Crystal	System	Functional	Remark	Ga 2p3/2 binding energy (referenced to the vacuum level of the adsorbate-free surface, calibrated to one measured line) [eV]
pristine (010) facet of β-phase Ga₂O₃	surface Ga atom (bonded to 3 O, and to F of the adsorbate; 0.1 Å below the adsorbate-free surface's top heavy atom; Ga-O 1.76 to 1.87 Å, Ga-adsorbate F 1.97 Å) beside reacted HF (split into F (on Ga) and H (on O)), coverage 0.73 per nm²	HSE06 ΔSCF on r2SCAN+rVV10 geometries	its lab check passed, but had no case like this; the surface is metastable, as it has a lower form; its calibration, in a metal, may not carry over; other products may be lower	1123.49